First-principles data

Calculations on Nb3NiSi3 in C2/m, no. 12 (face: (0 0 1), rich: Si) with r²SCAN yield a surface energy of the most stable (001) termination in the Si-rich limit of 1.90 J/m2 and a (001) work function (most stable termination, Si-rich limit) of 4.53 eV.